DFT results

formula, symmetry, theory, remark, −ΔE_rxn with solid Ni [eV per Ni atom]
GaNiLa₂Si₂, Imm2, DFT (r2SCAN), the crystal is unstable, 0.71